formula & symmetry & theory & result \\
\hline
BaPbAlTaO6 & F-43m & at 0 K, r²SCAN & maximum r_ij^S 49.69 pm/V; maximum clamped electro-optic figure of merit n³r 572.9 pm/V; maximum ratio of clamped n³r to the dielectric constant in the field direction 3.77 pm/V \\
RbGeH3 & P21/m & at 0 K, the Pockels tensor & maximum r_ij^S 0.00 pm/V; maximum clamped electro-optic figure of merit n³r/ε (ε along the field) 0.00 pm/V; largest n³r at constant strain 0.00 pm/V \\
CsSnCl3 & R3m & at 0 K, r²SCAN+rVV10 & maximum r_ij^S 69.07 pm/V; maximum clamped electro-optic figure of merit n³r 655.8 pm/V; maximum ratio of clamped n³r to the dielectric constant in the field direction 23.16 pm/V \\
Rb3V5O14 & P31m & at 0 K, r²SCAN & maximum r_ij^S 16.01 pm/V; maximum clamped electro-optic figure of merit n³r 116.7 pm/V; maximum ratio of clamped n³r to the dielectric constant in the field direction 8.44 pm/V \\